First-principles data

Formula, Space group, System, Theory, Result
NiPd4Ag3, Fmmm, -, PBEsol, average bond length from Ni to its 12 closest atoms 2.735 angstrom
Zr3Nb4N7, Cm, "v_N^{0} center (site 7 of 7), 42-site supercell, all Δμ = 0 relative to the elemental phases", r2SCAN, E_form 2.79 eV